Computed values

Mg(C<sub>2</sub>H<sub>3</sub>O<sub>2</sub>)<sub>2</sub>·2H<sub>2</sub>O in C2/c, monoclinic was studied in r2SCAN+rVV10, where its net magnetic moment μ equals 0.00 μB per atom.
Within r2SCAN+rVV10, BaTeF<sub>6</sub> in P2<sub>1</sub>, monoclinic is found to have a net magnetic moment μ of 0.00 μB per atom.
Si<sub>3</sub>As<sub>4</sub> in I-42m, tetragonal was studied in r2SCAN+rVV10, where its net magnetic moment μ equals 0.00 μB per atom.
Within r²SCAN, L12 HfPt<sub>3</sub> is found to have a net magnetic moment μ of 0.00 μB per atom.
AgInSe<sub>2</sub> (silver indium selenide) in R-3m, rhombohedral was studied in r2SCAN+rVV10, where its net magnetic moment μ equals 0.00 μB per atom.
Rb<sub>12</sub>Ag<sub>3</sub>O<sub>5</sub> (rubidium silver oxide) in P-3m1, trigonal was studied in r2SCAN+rVV10, where its net magnetic moment μ equals 0.00 μB per atom.
Within r²SCAN, Ti3NbN4 in R-3m is found to have a net magnetic moment μ of 0.00 μB per atom.
wurtzite HgSe in P6<sub>3</sub>mc, hexagonal was studied in r2SCAN+D4, where its net magnetic moment μ equals 0.00 μB per atom.
CuInSi<sub>2</sub>P<sub>4</sub> in I-42m, tetragonal was studied in HSE06+D3, where its net magnetic moment μ equals 0.00 μB per atom.
AuAlSnTe<sub>4</sub> (gold aluminum tin telluride) in I-4, tetragonal was studied in HSE06+D3, where its net magnetic moment μ equals 0.00 μB per atom.
Within r2SCAN+rVV10, intermetallic Ag<sub>2</sub>Au<sub>2</sub>Sn in R-3m, rhombohedral is found to have a net magnetic moment μ of 0.00 μB per atom.
Within r2SCAN+rVV10, Bi<sub>17</sub>Te<sub>2</sub> (bismuth telluride) in R-3m, rhombohedral is found to have a net magnetic moment μ of 0.00 μB per atom.
Within r²SCAN, AgZnAuI<sub>4</sub> (silver zinc gold iodide) in I-4, tetragonal is found to have a net magnetic moment μ of 0.00 μB per atom.
Within r²SCAN, Ba<sub>7</sub>Cl<sub>2</sub>F<sub>12</sub> in P-6, hexagonal is found to have a net magnetic moment μ of 0.00 μB per atom.
Within r²SCAN, Hf<sub>3</sub>CO<sub>4</sub> in Cmcm, orthorhombic is found to have a net magnetic moment μ of 0.00 μB per atom.
Within r2SCAN+rVV10, ordered Mg<sub>0.5</sub>Hg<sub>0.125</sub>Cd<sub>0.25</sub>Zn<sub>0.125</sub>Sb<sub>2</sub> in P1, triclinic is found to have a net magnetic moment μ of 0.00 μB per atom.
NiAs<sub>2</sub>O<sub>6</sub> in P-31m, trigonal was studied in r2SCAN+U+rVV10, where its net magnetic moment μ equals 0.00 μB per atom.
NO<sub>3</sub>Br in P2<sub>1</sub>/m, monoclinic was studied in rev-vdW-DF2, where its net magnetic moment μ equals 0.00 μB per atom.
Ge<sub>3</sub>Se<sub>2</sub>S in C2/m, monoclinic was studied in r2SCAN+rVV10, where its net magnetic moment μ equals 0.00 μB per atom.
Ti<sub>3</sub>Co<sub>2</sub>Cu<sub>2</sub>Sb<sub>4</sub> (titanium cobalt copper antimonide) in R3m, rhombohedral was studied in r²SCAN (remark: the magnetic order is undecided), where its net magnetic moment μ equals 0.03 μB per atom.
Within r2SCAN+rVV10, TiCdAl<sub>38</sub>Sb<sub>40</sub> (titanium cadmium aluminum antimonide) in P-4, tetragonal is found to have a net magnetic moment μ of 0.00 μB per atom.
Mn3Ni2Zn in P-3m1 was studied in r²SCAN, where its net magnetic moment μ equals 2.17 μB per atom.
Within r²SCAN, Co<sub>2</sub>Al<sub>4</sub>O<sub>9</sub> (cobalt aluminum oxide) in C2/m, monoclinic is found to have a net magnetic moment μ of 0.00 μB per atom.
ordered CaYScZr<sub>0.5</sub>Ti<sub>0.5</sub>O<sub>6</sub> in Pc, monoclinic was studied in r²SCAN, where its net magnetic moment μ equals 0.00 μB per atom.
Within r²SCAN, Ag in I-43d is found to have a net magnetic moment μ of 0.00 μB per atom.
AlBO<sub>3</sub> in C2/c, monoclinic was studied in r²SCAN, where its net magnetic moment μ equals 0.00 μB per atom.
BeH<sub>2</sub> (beryllium hydride) in P4<sub>2</sub>/mnm, tetragonal was studied in r²SCAN, where its net magnetic moment μ equals 0.00 μB per atom.
Pb<sub>3</sub>BiAuS<sub>5</sub> (lead bismuth gold sulfide) in Cm, monoclinic was studied in rev-vdW-DF2, where its net magnetic moment μ equals 0.00 μB per atom.
Li<sub>2</sub>Hf<sub>3</sub>N<sub>4</sub> (lithium hafnium nitride) in R-3m, rhombohedral was studied in r²SCAN, where its net magnetic moment μ equals 0.00 μB per atom.
Ba7Zn6Hf4O21 in F-43m was studied in r²SCAN, where its net magnetic moment μ equals 0.00 μB per atom.
Y<sub>4</sub>GaS<sub>3</sub> (yttrium gallium sulfide) in I4/mmm, tetragonal was studied in r²SCAN, where its net magnetic moment μ equals 0.00 μB per atom.
Within r2SCAN+U, BaCoO<sub>2</sub> (barium cobalt oxide) in P3<sub>1</sub>21, trigonal is found to have a net magnetic moment μ of 0.00 μB per atom.